{"formula": "Bi2Br10CaCdI2Mg", "sg": "#5", "case": "gap: G0W0, wavelength: 589, thickness: 500", "xc": "r2SCAN with spin-orbit coupling, by independent particles and with the shift to G0W0's gap, at long wavelengths", "long-wave refractive index by independent particles with spin-orbit coupling": 2.06, "long-wave birefringence by independent particles with spin-orbit coupling": 0.107}